Computed values

formula & symmetry & case & functional & remark & result \\
\hline
gaseous SiHF2Cl & - & name: chlorodifluorosilane & binary-encounter-Bethe (BEB) theory on Hartree-Fock orbitals with an ωB97M-V threshold & not checked against measurements & ⟨σ$_{ion}$ v⟩ for Maxwellian electrons at kT_e = 2 eV 4.4e-17 m³/s; ⟨σ$_{ion}$ v⟩ for Maxwellian electrons at kT_e = 3 eV 5.7e-16 m³/s; ⟨σ$_{ion}$ v⟩ for Maxwellian electrons at kT_e = 5 eV 5.4e-15 m³/s; ⟨σ$_{ion}$ v⟩ for Maxwellian electrons at kT_e = 10 eV 3.7e-14 m³/s \\
wurtzite ZnO & P63mc & Cu on Zn's site next to Sn on Zn's site, charge +1 & r2SCAN & - & QTAIM charge of a single O atom 1.2 Å away from the defect centre -1.24 e; QTAIM charge of a single O atom 1.9 Å away from the defect centre -1.27 e; average Bader charge of 2 O atoms 2.9 Å from the defect center -1.26 e; average Bader charge of 2 O atoms 3.0 Å from the defect center -1.24 e; QTAIM charge of a single Zn atom 3.0 Å away from the defect centre 1.26 e; QTAIM charge of a single O atom 3.6 Å away from the defect centre -1.28 e \\
a-HfO$_{2}$ (6.7 OH/nm²) & - & reaction O-H* + MoCl5 → O-MoCl4* + HCl at a full inhibitor layer of (dimethylamino)trimethylsilane (bound by SiMe3(NMe2) + H* → SiC3H9* + C2H7N; 2.5 per nm²), less one molecule per cell,, 1.19 nm² cell, gas at 10 Pa & transition-state theory on r²SCAN+rVV10 & not checked against measurements; from a constrained structure, not a true saddle; one patch of a glass that a learned potential made; the true top may be higher; with estimated vibrations & E$_{a}$(from adsorbed state, 400 °C) in the Arrhenius rate law 1.96 eV; log10 of the pre-exponential factor for the reaction from the adsorbed state in s⁻¹ at 400 °C 13.2; log k (base 10, k in s⁻¹) for the surface reaction from the adsorbed state at 400 °C -1.5; log10 of the probability of reaction per gas-surface collision at 400 °C -4.2 \\
thermal ALD growth of RhSi on silicon-terminated RhSi(011) (MnP structure type, b < a < c) from rhodium acetylacetonate, Rh(acac)3, followed by SiH$_{3}$CH$_{3}$ & - & doses: 10 Pa for 2 s then 100 Pa for 10 s, with 5 s purges, acac: acetylacetonate & a mean-field microkinetic model on r²SCAN+rVV10//rev-vdW-DF2 (worse than guessing on published processes) & this model missed its lab check; growth from the precursor alone may be false; the model has no sink for the precursor's carbon, so any that stays limits growth; self-limited growth, with solid SiO2 favoured & net Rh atom uptake per ALD cycle at 400 °C 1.3 atoms/nm²; net Si atom uptake per ALD cycle at 400 °C 1.7 atoms/nm² \\
gaseous Sn(NHMe)4 & - & - & PBE0-D3(BJ) & - & magnitude of the dipole moment 0.00 D; E(HOMO) -6.18 eV; computed E$_{gap}$ (HOMO-LUMO) 5.69 eV; zero-point vibrational energy 565.6 kJ/mol; standard molar entropy at 298 K 513 J/(mol K); harmonic wavenumber of the strongest infrared band 2988 cm-1 \\
zinc-blende GeSi & - & Fe substituting for Si & DD-RSH-CAM & - & Fe–Ge nearest-neighbour bond length for charge 0 2.44 Å; Fe dopant offset from the lattice site at q = 0 0.08 Å; Fe–Ge nearest-neighbour bond length for charge -1 2.43 Å; Fe dopant offset from the lattice site at q = -1 0.06 Å; Fe–Ge nearest-neighbour bond length for charge -2 2.41 Å; Fe dopant offset from the lattice site at q = -2 0.08 Å \\
isolated system of one neutral neon atom and one neutral rubidium atom & - & lowest electronic state found, relative to the separate atoms & scalar-relativistic CCSD(T) & not checked against measurements & interaction energy at a separation of 0.2 Å 7143.2 eV; interaction energy at a separation of 0.25 Å 4512.9 eV; interaction energy at a separation of 0.3 Å 2964.2 eV; interaction energy at a separation of 0.35 Å 2019.1 eV; interaction energy at a separation of 0.4 Å 1425.7 eV; interaction energy at a separation of 0.45 Å 1041.4 eV \\
isolated system of one neutral antimony atom and one neutral lanthanum atom & - & lowest electronic state found, spin-unrestricted & scalar-relativistic CCSD(T) & unlike r2SCAN's & N↑ − N↓ at 0.6 Å separation 4 \\
Pt & Fm-3m & free-standing 1.81 nm thick (111) film, 8 atomic layers & RPBE on rescaled PBEsol geometries & this method missed its lab check on elements' work functions & work function 5.61 eV \\
amorphous InGaZnO$_{4}$ & - & Ga atom (bonded to 4 O; 3.94 Å from the defect) at interstitial H (charge -1; as H on metal; nearest metals Ga at 1.8 Å, In at 2.0 Å, Ga at 2.9 Å, In at 2.9 Å and In at 3.0 Å) & r2SCAN & such values missed their lab check; a learned potential made the glass; usually not the lowest form at this charge & ⁷¹Ga quadrupolar coupling constant C_Q -27.3 MHz; electric-field-gradient (EFG) asymmetry η 0.58 \\
O-covered Rh(100) at a coverage of 3.5 O atoms/nm², starting from the clean surface & - & removal of one surface atom as RhO2(g), 1.15 nm² cell & RPBE//r²SCAN+rVV10 & not checked against measurements; an upper bound & removal energy at the easiest site found, with any ligands taken from the surface 5.01 eV \\
an isolated pair of neutral Ti and Xe atoms & - & lowest electronic state found, spin-unrestricted & scalar-relativistic CCSD(T) & unlike r2SCAN's & N↑ − N↓ at 3 Å separation 2 \\
SiBr$_{2}$I* dissociation into SiBrI* and Br* on the Si-terminated C49-TiSi$_{2}$(021) surface (a < c < b) & - & - & RPBE//rev-vdW-DF2 & the surface itself rearranges; a bond is so stretched that an adsorbate may be little more than its pieces; the barrier may be far too high, as the path may not begin at the reactant's lowest pose & energy barrier for the surface reaction from the adsorbed initial state 0.42 eV \\
Cl on O's site in amorphous In-Ga-Zn oxide (In:Ga:Zn = 1:4:1) & - & at an O site originally bonded to Zn at 1.96 Å, Zn at 1.98 Å, Ga at 2.02 Å, In at 2.17 Å & r2SCAN & a learned potential made the glass; not checked against measurements; one site in one model; in a larger cell the conduction band may take its electrons & E$_{CBM}$ - E(-/+) -0.76 eV \\
low-cristobalite SiO$_{2}$(101) carrying 4.9 single (Q³) SiOH groups per 100 Å² & - & reaction O-H* + Si2H6 → O-SiH2(SiH3)* + H2 (first ligand exchange), 1.63 nm² cell & r²SCAN+rVV10 & - & H-H distance at the transition state (a bond that the reaction forms) 1.20 Å; saddle-point distance R(Si···O) of the bond formed in the reaction 1.88 Å; TS bond length of the scissile O-H bond 1.10 Å; TS bond length of the scissile Si-H bond 1.72 Å; lower bound on the imaginary barrier frequency ω‡ 1019 cm-1 \\
clean TiN(100) surface & - & ordered monolayer of the amine C12H27N (R-NH2 → RNH2*, R = dodecyl), 3.74 molecules per nm², 1 per cell & BEEF-vdW on rev-vdW-DF2 geometries & this kind of calculation missed its lab check; such changes were mostly too negative & coating-induced work function change -1.20 eV \\